Calculated properties

| crystal | symmetry | theory | result |
|---|---|---|---|
| LaY3Rh4 | Cm | MACE-MPA-0 (machine-learned potential) | shear modulus (Hill average) 26.32 GPa; Young's modulus (Hill average) 71.80 GPa; highest zone-centre vibration of the computed cell 157.8 cm⁻¹; energy of mixing from LaRh and YRh in the Cmcm structure 5.411 meV/atom; Poisson's ratio (Hill average) 0.364; longitudinal speed of sound in a polycrystal 4.018 km/s |
| GaAl2B2Sb5 | Imm2 | PBEsol | shear modulus (Hill average) 37.28 GPa; Young's modulus (Hill average) 94.44 GPa; Poisson's ratio (Hill average) 0.267; Vickers hardness (empirical estimate) 5.630 GPa; longitudinal speed of sound in a polycrystal 4.748 km/s; transverse speed of sound in a polycrystal 2.679 km/s |
| SrSnHgO2Br2 | Cm | PBEsol | shear modulus (Hill average) 16.59 GPa; Young's modulus (Hill average) 43.52 GPa; Poisson's ratio (Hill average) 0.312; longitudinal speed of sound in a polycrystal 3.083 km/s; transverse speed of sound in a polycrystal 1.612 km/s |
| Lu2RuNi3 | R-3m | PET-OMat-S (machine-learned potential) | shear modulus (Hill average) 53.27 GPa; Young's modulus (Hill average) 141.8 GPa; elastic constant C11 214.3 GPa; elastic constant C12 100.1 GPa; elastic constant C13 99.26 GPa; elastic constant C33 230.5 GPa |
| MgYInCu | F-43m | PET-OMat-S (machine-learned potential) | shear modulus (Hill average) 24.41 GPa; Young's modulus (Hill average) 64.70 GPa; elastic constant C11 81.36 GPa; elastic constant C12 51.83 GPa; elastic constant C44 34.19 GPa; Poisson's ratio (Hill average) 0.325 |
| BaAg2S2 | P-3m1 | r2SCAN | shear modulus (Hill average) 19.58 GPa; Young's modulus (Hill average) 52.60 GPa; elastic constant C11 89.60 GPa; elastic constant C12 36.51 GPa; elastic constant C13 38.72 GPa |
| Ga4AlBN2As4 | Cm | PET-OMat-S (machine-learned potential) | shear modulus (Hill average) 46.43 GPa; Young's modulus (Hill average) 117.8 GPa; highest zone-centre vibration of the computed cell 604.0 cm⁻¹; energy of mixing from Ga2AlNAs2 and Ga2BNAs2 in the P3m1 structure 17.78 meV/atom; Poisson's ratio (Hill average) 0.269; Vickers hardness (empirical estimate) 7.011 GPa |
| KAgCaSeS | P-1 | PET-MAD-S 1.6 (machine-learned potential) | shear modulus (Hill average) 9.18 GPa; Young's modulus (Hill average) 23.48 GPa; Poisson's ratio (Hill average) 0.280; longitudinal speed of sound in a polycrystal 3.027 km/s; transverse speed of sound in a polycrystal 1.675 km/s; elastic Debye temperature 178.3 K |